| Formula | Symmetry | System | Method | Result |
|---|---|---|---|---|
| Ti4Ta2C5 | C2/m | - | r2SCAN | ΔEf -1.0 eV/atom |
| monoclinic CdAg₂GeTeS₃ | Cm | (0 1 0) surface | the study of adsorption in HSE06+D4 (starting from r2SCAN+rVV10's structures) | O* adsorption energy ΔE_ads (hybrid DFT, HSE06+D4) 1.44 eV; S* adsorption energy ΔE_ads (hybrid DFT, HSE06+D4) 0.19 eV; E_ads(O) − E_ads(S) (HSE06+D4) 1.247 eV |